Simulation summary

According to r2SCAN+rVV10//rev-vdW-DF2, the reaction Al(CH3CH(CH2)CH3)3Cl* → Al(CH3CH(CH2)CH3)2Cl* + CH3CH(CH2)CH3* on Al-terminated θ-CuAl2(001) (remark: the same calculation in rev-vdW-DF2 missed its lab check; only an estimate, as no saddle converged) has a transition-state energy relative to the adsorbed reactant of 0.49 eV.

According to rev-vdW-DF2, the dissociation of adsorbed CH3CH(CH2)CH3 into adsorbed CH3C(CH2)CH3 and H on the Al/Co-terminated CoAl(110) surface (remark: this method missed its lab check) has a transition-state energy relative to the adsorbed reactant of 0.17 eV.